DFT results

[WC] alpha-GaBr2 (Pnna), (001) surface, 10.0 Å film: IP = 6.43 eV
[r2SCAN] Cd2OTe(110) surface (I-42d), t_film = 4.1 Å: IP = 5.91 eV
[HSE12s] rubidium oxide (Rb2O), thin film exposing the (10-10) face, ~14 Å thick: IP = 1.99 eV
[HISS] cadmium zinc oxide (CdZn2O3) (Cc), (010) face, t_film = 5.0 Å: IP = 6.61 eV
[rev-vdW-DF2] CdHfF6 (Fm-3m), (001) surface, 4.2 Å film: IP = 9.30 eV
[r2SCAN] calcium zinc phosphide (CaZnP) (C2/m), (001) face, t_film = 12.5 Å: IP = 3.01 eV
[optPBE-vdW] Cs2ThH2S4(110) surface (P-1), t_film = 6.5 Å: IP = 4.80 eV
[PBEsol] Ac2Cu2O5 (C2/m), (110) surface, 7.8 Å film: IP = 3.50 eV
[HISS] thallium nickel gallium fluoride (TlNiGaF6) (P312), (11-20) face, t_film = 7.8 Å: IP = 8.93 eV
[HSE06] francium sodium bromide (Fr2Na3Br5) (C2/m), (100) face, t_film = 13.2 Å: IP = 6.22 eV
[LDA] calcium cadmium oxide (Ca2CdO3) (P-3m1), (10-10) face, t_film = 8.8 Å: IP = 3.54 eV
[PBEsol] ruthenium thallium fluoride (RuTlF6) (R-3m), (11-20) face, t_film = 11.5 Å: IP = 7.62 eV
[r2SCAN] Sr2Cu2HfSe5 (C2/m), (010) surface, 4.0 Å film: IP = 5.22 eV
[vdW-DF3-opt1] In3Al2P5 (Cm), (010) surface, 8.1 Å film: IP = 5.61 eV
[TASK] ordered In0.75Ga0.25Se (Cm), two-dimensional (2D) nanosheet, 1 monolayer (remark: doubtful): IP = 6.13 eV
[SCAN+rVV10] ordered Hg0.5Zn0.5Se, thin film exposing the (100) face, thickness ≈ 11 Å, indexed as {10-10} in the underlying hexagonal cell, Te substituted for the outermost Se: IP = 4.97 eV
[optB88-vdW] PtSe2Br2 (C2/m), two-dimensional (2D) nanosheet, 3 monolayers: IP = 6.16 eV
[PBEsol] Zn6S5Te(100) surface (C2), t_film = 17.4 Å: IP = 5.64 eV
[vdW-DF2] Sr2YSbO6(11-20) surface (R-3), t_film = 11.7 Å: IP = 5.79 eV
[TASK] ScAsSe(001) surface (Pnma), t_film = 4.5 Å: IP = 5.44 eV
[r2SCAN] CdHg2STe2(100) surface (Imm2), t_film = 4.5 Å: IP = 5.30 eV
[PBEsol] thallium titanium oxide (Tl2TiO3) (Pnma), (100) face, t_film = 18.9 Å: IP = 5.27 eV
[TASK] CaMgSi2P4(100) surface (I-4), t_film = 9.5 Å: IP = 5.52 eV
[r2SCAN] magnesium oxide (MgO) (P6_3mc), (11-20) face, t_film = 4.9 Å: IP = 5.54 eV; vs expt.: MgO (Fm-3m): ionisation energy = 9.1 eV (UPS)
[PBEsol] BiSeI (Pnma), (010) surface, 8.5 Å film: IP = 5.88 eV; vs expt.: BiSeI (Pnma): ionisation energy = 6.3 eV (approximate; BiOI contamination observed on sample surface)
[PBEsol] aluminum vanadium oxide (AlVO4) (Cmcm), (110) face, t_film = 4.5 Å: IP = 8.22 eV
[r2SCAN+D3(BJ)-ATM] La2ScInO6 (P21/c), (010) surface, 5.7 Å film (remark: doubtful): IP = 5.37 eV
[HSE06] In5NAs3Sb(11-20) surface (R3m), t_film = 8.4 Å: IP = 5.27 eV
[HSE06] Sc2InN3 (Cmcm), (001) surface, 6.8 Å film: IP = 4.64 eV
[HISS] strontium indium oxide (Sr2In2O5), thin film exposing the (100) face, ~14 Å thick, indexed on the ordered crystal's axes, outermost Sr replaced by Ca: IP = 5.57 eV
[HSE06] tin sulfide (SnS) (P4/nmm), (001) face, t_film = 23.0 Å: IP = 4.40 eV; vs expt.: SnS (Pnma): ionisation energy = 4.71 eV (single crystal, 300 K, XPS)
[r2SCAN+SOC] LaPdP (P63/mmc), (11-20) surface, 4.2 Å film: IP = 3.67 eV